Simulation summary

Compound & System & Theory & Remark & Infrared intensity per cell, sum of the two in-plane polarizations [km/mol] \\
\hline
amorphous SiO$_2$ surface carrying 4.1 × 10¹⁴ OH/cm² & band of the O-H stretch of weakly hydrogen-bonded OH bonded to Si (2 modes per cell) at the reacting site before the step O-H* + O-HfBr3* → (O)2HfBr2* + HBr (earlier: HfBr4 binds at O-H and loses Br as HBr), 1.5 nm² cell & DFT-PBEsol & not checked against measurements; one small patch, and a learned potential made the glass; rough, from few k-points & 780 \\